Computed values

| Formula | Case | Theory | Remark | Spin-up minus spin-down electron count in the atom's Voronoi cell [electrons] | net s-electron spin within the atom's projector augmented-wave sphere [electrons] | Integrated p spin density inside the atomic PAW sphere [electrons] | Atomic d spin population ρd (PAW sphere) [electrons] |
|---|---|---|---|---|---|---|---|
| ferroelectric orthorhombic hafnium(IV) oxide | (N_{O}–F_{O}) defect complex, charge -1, spin 1/2, on the O site with 3 Hf at a mean 2.10 Å and the O site with 4 Hf at a mean 2.18 Å, about C1 symmetry, nucleus: Hf with 6 O at 2.07 to 2.42 Å and 1 F at 2.15 Å, with the most spin | HSE06 hybrid DFT | this charge is never the stable one; the electron may be partly the host's own | 0.268 | 0.002 | 0.003 | 0.236 |